DFT results

At the r²SCAN+rVV10 level, a free-standing (100) slab of antipolar orthorhombic (Pbca) Hf0.5Zr0.5O2 with 5 cation layers (clean slab, Hf and Zr on alternating planes, indexed to a 10.0 × 5.2 × 5.1 Å bulk cell) (remark: not checked against measurements) shows a surface stress along the cell's 5.06 Å edge (positive if tensile) of 0.74 N/m, a surface stress perpendicular to the cell's 5.06 Å edge (positive if tensile) of 1.44 N/m and a magnitude of the shear surface stress along the cell's 5.06 Å edge of 2.76 N/m.